DFT results

r2SCAN with hybrid band edges gives the GaN/a-P0.7Y0.3O1.6N0.4 interface (remark: a learned potential made the glass) a hole barrier of 0.78 eV. r2SCAN+rVV10 with HSE06 band edges gives the Pb(111)/PdSe2(001) interface (remark: this method failed a lab check: a barrier's change between two metals on one substrate) a hole barrier of 0.44 eV. r2SCAN with hybrid band edges gives the GaN/a-Sr0.7Nb0.3O1.45 interface (remark: a learned potential made the glass) a hole barrier of 0.902 eV. r2SCAN with HSE06 band edges gives a-HfO2 with a crystalline TiZr overlayer (remark: a learned potential made the glass; doubtful) a hole barrier of 4.404 eV. r2SCAN with hybrid band edges gives the GaN/a-Lu0.6Si0.4O1.7 interface (remark: a learned potential made the glass) a hole barrier of 1.288 eV. r2SCAN with dielectric-dependent hybrid r2SCAN band edges predicts that amorphous ScTbO3 on Si(001) (remark: a learned potential made the glass; this method failed its lab check; 4f levels left out) has a hole barrier of 3.21 eV and a photoemission threshold of 2.74 eV. r2SCAN with HSE06 band edges predicts that a-ZrO2 with an Al3Zr overlayer (remark: a learned potential made the glass; doubtful) has a hole barrier of 4.176 eV. r2SCAN with hybrid band edges gives amorphous Al0.5Si0.5O1.07N0.46 on 4H-SiC (remark: a learned potential made the glass) a hole barrier of 1.771 eV. r2SCAN with hybrid band edges predicts that the GaN/a-Al0.5Zr0.5O1.07N0.46 interface (remark: a learned potential made the glass) has a hole barrier of 0.116 eV. r2SCAN with HSE06 band edges predicts that crystalline Au3Ta on amorphous HfO2 with 2 O/nm² between them (remark: a learned potential made the glass; doubtful) has a hole barrier of 3.238 eV. r2SCAN with HSE06 band edges predicts that a-ZrO2 with a crystalline NbW overlayer, with 4.5 O/nm² at the interface (remark: a learned potential made the glass; doubtful) has a hole barrier of 3.815 eV. r2SCAN with HSE06 band edges gives a-HfO2 with a crystalline Mo3NbN4 overlayer, with 7 O/nm² at the interface (remark: a learned potential made the glass; doubtful) a hole barrier of 2.676 eV.